First-principles data

CaRuO$_{4}$ (I4$_{1}$/a, #88), -1% (001) biaxial strain | vdW-DF-cx | highest spin magnetic moment among all atomic sites 0.932 μ_B
t-ZrO$_{2}$ | HSE06 | calculated energy band gap 5.7 eV; vs observed: band gap = 5.8 eV (tetragonal)